DFT results

Ag8In3 in C2/m by PET-OMAD-S (machine-learned potential) (remark: without LO-TO splitting) → highest Γ-point phonon frequency 153 cm-1